Q: What does PBEsol give for the neutral Y vacancy (VY) in YZr2Ni9 [P4/mmm, No. 123] (48-atom cell)?
A: The near-E_F spin polarization is -7.03 %, the net spin magnetisation per cell is 1.189 Bohr magnetons and the maximum local spin moment is 0.118 Bohr magnetons.

Task: estimate the MACE-MPA-0 (machine-learned potential) result for Zn2Hg2TeSe3 [Cm, No. 8].
Answer: volume per atom 28.7 Å^3/atom

Task: estimate the HISS result for the (100) surface of RbAu2PSe4 [I222] (12.8 Å film).
Answer: calculated energy gap 2.86 eV

Q: What does PBEsol give for Sc8Ta [I4/mmm, No. 139]?
A: The c33 is 82.71 GPa, the c44 is 41.25 GPa, the Poisson's ratio (Hill) is 0.304, the polycrystalline longitudinal sound velocity is 4.759 km/s, the polycrystalline transverse sound velocity is 2.525 km/s and the Θ_D (elastic) is 297.5 K.

Task: estimate the r²SCAN+D3(BJ) result for a two-dimensional structure of BiTe2 [C2/m, No. 12] (3 layers).
Answer: conduction band minimum below the vacuum level 3.92 eV

Task: estimate the vdW-DF3-opt1 result for a (110) slab of MgTaIr2 [P4/mmm, No. 123] (8.5 Å film).
Answer: vacuum work function 4.80 eV

Q: What does HSE06 give for a (010) slab of Ti3Cu2Al4 [C2/m, No. 12] (6.4 Å film)?
A: The calculated energy gap is 0.00 eV.

Task: estimate the vdW-DF-C09 result for Ta2Nb2SeS11 [Pm] (remark: doubtful: it includes the strain energy of another functional's geometry).
Answer: enthalpy of mixing ΔH_mix from the Pm end members Ta4SeS11 and Nb4SeS11 -2.888 meV per atom

Task: estimate the HSE06 result for a Cl-for-F substitution (ClF) in Cs2CaMnF6 [Fm-3m, No. 225] (1 in 18).
Answer: calculated widest band gap in the vicinity of the Fermi level 5.803 eV, calculated energy separation between the highest filled and lowest empty states 5.803 eV, net spin magnetisation per cell 15 Bohr magnetons and maximum local spin moment 4.510 Bohr magnetons

Task: estimate the r2SCAN result for the neutral Zn vacancy (VZn) (site 1 of 3) in Cd2Zn3SSe4 [R3m, No. 160] (30-atom cell) (remark: doubtful: the moment doesn't fit the electron count, so bands are partly filled on this k-mesh).
Answer: net spin magnetisation per cell 0.835 Bohr magnetons and maximum local spin moment 0.131 Bohr magnetons

Q: What does PBEsol give for Ba2Si3Ge [Imm2]?
A: The volume per atom is 25.4 Å^3/atom.

Q: What does PBEsol give for Na at a substitutional site (NaSi) (site 2 of 3) in open-framework silicon (Si24) (1 in 36)?
A: The substitution energy is 2.64 eV.

Q: What does r2SCAN give for the neutral Sc vacancy (VSc) (next to 2 As and 4 Te) in Sc4AsTe4 [C2/m, No. 12] (27-atom cell)?
A: The avg. 1NN radial relaxation around the defect (+ outward, − inward) is 0.032 Å and the largest displacement of a host atom is 0.131 Å.

Q: What does PBEsol give for a (100) slab of cobalt phosphoselenide [P2_1/c, No. 14] (16.6 Å film)?
A: The ionization potential is 4.98 eV.

Task: estimate the PET-OMat-S (machine-learned potential) result for a (010) slab of Al5NP3As [Imm2, No. 44] (3.8 Å film).
Answer: surface energy γ 0.65 J/m2

Q: What does PBEsol give for a (11-20) slab of Ru3Rh3Co2 [R-3m, No. 166] (6.6 Å film)?
A: The avg. NN distance r_NN is 2.484 Å, the distance between the top and bottom atomic planes of the slab is 5.136 Å and the separation of the closest pair of atoms is 2.353 Å.

Task: estimate the HSE06 result for a (11-20) slab of Y3AsS2 [P-3m1, No. 164] (9.8 Å film) (remark: doubtful: it includes the strain energy of another functional's geometry).
Answer: surface energy γ 1.20 J/m2

Task: estimate the SOGGA result for the (11-20) surface of BaLaAu4 [P6/mmm] (9.5 Å film).
Answer: vacuum work function 3.40 eV

Task: estimate the r2SCAN result for a (110) slab of Ta3Nb5 [P4/mmm, No. 123] (11.6 Å film).
Answer: DOS within ~0.2 eV of E_F 1.349 states/eV per atom

Task: estimate the mBEEF result for the neutral Sc vacancy (VSc) (next to 2 As, 3 Bi and 1 P) in Sc4PAsBi2 [P2/m, No. 10] (32-atom cell).
Answer: DOS within ~0.4 eV of E_F 0.317 states/eV per atom

Q: What does GAM give for La4N2SSe2 [C2/m, No. 12]?
A: The directionally averaged hole effective mass (harmonic mean) is 0.728 mₑ.

Q: What does PBEsol give for S substituting for O (site 1 of 3) in CuB2SnO6 [P-1] (1 in 18)?
A: The net spin magnetisation per cell is 2.999 Bohr magnetons and the maximum local spin moment is 0.643 Bohr magnetons.

Q: What does HSE06 give for a Sn-for-Mg substitution (SnMg) in MgRhSb [F-43m, No. 216] (1 in 8)?
A: The DOS within ~0.4 eV of E_F is 0.455 states/eV per atom.

Q: What does rVV10 give for an I-for-S substitution (IS) (site 2 of 3) in arsenic pentasulfide [C2/c, No. 15] (1 in 20)?
A: The substitution energy is 0.17 eV.